First-principles data

1. aqueous cleavage of the Si-O bond of Si(OH)2-O in the ring Si(OH)2O(SiH2O)3 (a cluster model of SiO2) by HF with H3PO4, with 3 extra water molecules treated explicitly, 1 mol L⁻¹ preassembled etchant, via an associative pathway: PBE0-D3(BJ)/SMD//B3LYP-D4 (remark: this method missed its lab check; in ωB97M-V/SMD it lies below a neighboring minimum, so is no barrier from that side) G$_{rel}$ of transition state 2 (H transfer and Si–O bond rupture, 25 °C, zero at the isolated reactants) 44.6 kJ mol⁻¹
2. HfO$_2$ (hafnium oxide) (No. 29), Ti–Si complex (Ti$_{\mathrm{Hf}}$–Si$_{\mathrm{Hf}}$), charge +1, spin 1/2, about C1 symmetry, nucleus: Si with 6 O at 1.77 to 1.86 Å, part of the defect, 1.83 Å from the atom with the most spin: HSE06 (remark: a lower, rearranged state exists; the electron may be partly the host's own; the isotropic part lacks core polarization) eigenvalue of A(²⁹Si) closest to zero 26.6 MHz, ²⁹Si hyperfine parameter A$_2$ (principal values ordered by magnitude) 27.3 MHz, largest-magnitude principal component of A(²⁹Si) 28.1 MHz
3. reaction Ir(CH2CHCHCH2)Cp(g) + 1/2 CH3CH2OH(g) → Ir(s) + CpH(g) + CH2CHCHCH2(g) + 1/2 CH3CHO(g): ωB97M(2) with measured sublimation enthalpies (remark: the same calculation in ωB97M-V missed its lab check) ΔH$_{rxn}$(298 K) 0.94 eV
4. non-crystalline In–Ga–Zn oxide with [In]:[Ga]:[Zn] = 2:1:3, O atom (bonded to 2 In, 1 Ga and 1 Zn; to 1 In, 1 Ga and 1 Zn without the defect; 3.76 Å from the defect) at interstitial H (charge -1; as a hydroxyl; nearest metals Ga at 2.3 Å, Zn at 2.6 Å, Ga at 2.6 Å, In at 2.8 Å and In at 2.8 Å): r2SCAN (remark: not checked against measurements; a learned potential made the glass; metals trap two of the electrons, and in HSE06 such forms are almost never as stable as charge +1; includes a lasting rearrangement of the glass; without the cell's charged background, about 0.2 eV higher per unit of positive charge; with the core hole its sign may differ) O 1s BE shift (initial state only) vs. mean O BE of the defect-free film 0.17 eV, defect-induced initial-state shift in the O 1s binding energy of the same atom 0.45 eV
5. boundary diffusion of H in hcp Ru along the (11$\bar{2}$1)[1$\bar{1}$00] symmetric tilt boundary: RPBE (remark: the same calculation in r2SCAN missed its lab check) interstitial H migration energy along [1$\bar{1}$00] 0.46 eV, interstitial H migration energy along [11$\bar{2}$$\bar{6}$] 0.46 eV
6. encounter complex of the gas-phase oxidative addition Rh(Me-amd)(CO) + HI -> RhH(Me-amd)I(CO), singlet; Me-amd: N,N'-dimethylacetamidinate: PBE0-D3(BJ)//ωB97X-D3(BJ) (remark: not checked against measurements) relative enthalpy ΔH at 298 K (isolated reactants taken as zero) -91.7 kJ mol⁻¹
7. CHCCCH/Rh(100): RPBE//rev-vdW-DF2 (remark: the same calculation in rev-vdW-DF2 missed its lab check) binding energy to the surface (negative if bound) -3.72 eV, formation energy referenced to gas-phase CH$_4$ and H$_2$ 5.30 eV
8. splitting of the silicon–nitrogen bond of Si(NH$_2$)$_2$-NH in the Si(NH$_2$)$_2$NH(SiH$_2$NH)$_3$ ring, a molecular model of silicon nitride, on reaction with HF$_2$⁻ in water, 3 extra explicit H2O, [etchant] = 1 M, associative pathway: ωB97M-V/C-PCM//B3LYP-D4 (remark: this method missed its lab check; probably overstates the barrier, as another protonated group would leave first; ωB97M-V's Si-N barriers are far below those from measured etch rates) Gibbs free energy of activation ΔG‡ at 25 °C for the greatest climb from the reactants or any previously reached minimum 66.3 kJ mol⁻¹, per-bond log10 TST rate (rate in s⁻¹) for 1 M etchant at T = 25 °C 1.2
9. indium zinc oxide (amorphous, 1 In per 1 Zn), metal with the most spin at an O vacancy holding one H (charge 0; with one electron trapped on metals): r2SCAN (remark: not checked against measurements; a learned potential made the glass; this method's Ga and In couplings were 30 to 70% too small in two measured radicals; the isotropic part lacks core polarization; such forms are almost never the stable ones; most sites may ionize in a larger cell; some sites have a separate and much higher structure than the next lower charge's) ⟨A$_{iso}$(¹¹⁵In)⟩ over 5 sites where that is In 3348 MHz, A$_{iso}$(¹¹⁵In) (min. of 5 sites where that metal is In) 1910 MHz, maximum isotropic ¹¹⁵In hyperfine coupling constant among 5 sites where that atom is In 7072 MHz, spread (1σ) of the ¹¹⁵In Fermi contact coupling constant over 5 sites where that is In 2120 MHz
10. gallium zinc oxide (amorphous, 5 Ga per 1 Zn), mean spectrum of 8 random O atoms, defect-free quenched configuration #3, spectral broadening 1 eV, measured ZnO peak used as the energy calibration standard: r²SCAN with half a core hole (remark: not checked against measurements; a learned potential made the glass) maximum cross section σ$_{max}$ of the sole O K-edge absorption peak 1.12 Mb
11. gas-phase ligand exchange Ir(EtCp)(cod) + AlH3 → IrH(cod) + AlH2(EtCp), cod: 1,5-cyclooctadiene: ωB97X-D3(BJ) entropy of reaction at 298 K and 1 bar 56.6 J/(mol K), ΔZPE_rxn 4.3 kJ mol⁻¹
12. interstitial hydrogen in amorphous indium gallium magnesium oxide (In:Ga:Mg = 1:1:1), Δμ = 0 relative to ½H$_2$, E$_F$ = CBM, sample 2 with 154 atoms: r2SCAN (remark: a learned potential made the glass; the activation energy is too high, to judge by measurements on In-Ga-Zn oxides) formation plus migration energy for long-range diffusion, from the lowest-energy site, charge state +1 0.46 eV
13. bare W(110) surface, ordered monolayer of the carboxylic acid C12H25NO2 (R-COOH → RCOO* + ½ H2, R = 11-aminoundecyl), 4.04 × 10¹⁴ molecules/cm², 2 per cell: rev-vdW-DF2 (remark: this kind of calculation missed its lab check; such changes were mostly too negative; a carboxylate has bent over, and binds through its carbon too) coating-induced work function change -2.22 eV
14. AlN (wurtzite), Y content 33.3% of cation sites, (0001) film, +1% biaxial strain, one Al$_{32}$Y$_{16}$N$_{48}$ SQS, lowest-barrier unconstrained switching path found, 48 f.u.: LDA (remark: not checked against measurements) ΔE$_{sw}$ (switching barrier) 35.0 meV per formula unit
15. diamond(100)-2×1 with two H per surface dimer, one on each atom, etch step H2O2(g) → H2O (near the surface, with no covalent bond to it) + O (on a further C and a further H), with the surface's C-H parted (the first reaction of H2O2 near the C-C dimer bond of (*C)2(*CH)CH), cell area 1.01 nm²: r²SCAN+rVV10 ZPVE correction to the activation barrier from the adsorbed state -0.10 eV, zero-point vibrational energy correction to the TS energy, with separated reactants as the zero of energy -0.08 eV, zero-point energy correction to the pre-reaction adsorption energy 0.02 eV, zero-point vibrational energy correction to the reaction energy, separated reactants to product 0.06 eV
16. 4H-silicon carbide, P–Ge complex (P$_{\mathrm{Si}}$–Ge$_{\mathrm{Si}}$), 4H, Q = +1, Si–C bonds of 1.89–1.90 Å (4 bonds) at one Si site and 1.88–1.89 Å (4 bonds) at the other: r2SCAN (remark: such values missed their lab check) initial-state ΔBE(C 1s) vs. defect-free crystal (single atom at r = 1.1 Å from defect center) 1.30 eV, ΔE$_B$(C 1s) relative to the perfect crystal (initial state, mean of 2 atoms 2.4 Å from the defect centre) 1.22 eV, ΔE$_B$(C 1s) relative to the perfect crystal (initial state, mean of 2 atoms 2.5 Å from the defect centre) 0.48 eV, ΔE$_B$(Si 2p) relative to the perfect crystal (initial state, mean of 2 atoms 2.7 Å from the defect centre) 0.45 eV, initial-state ΔBE(C 1s) vs. defect-free crystal (single atom at r = 3.2 Å from defect center) 1.17 eV, initial-state ΔBE(C 1s) vs. defect-free crystal (single atom at r = 3.3 Å from defect center) 0.50 eV